First-principles data

Compound & Space group & Functional & Result \\
\hline
intermetallic ScIrCoIn & F-43m, #216 & hybrid DFT (HSE06) & theoretical band-gap energy 0.0 eV \\
vanadium monoxide & P4/nmm, #129 & DFT (PBEsol) & frequency of the lowest Γ-point optical mode (negative values denote imaginary frequencies) 175.0 1/cm \\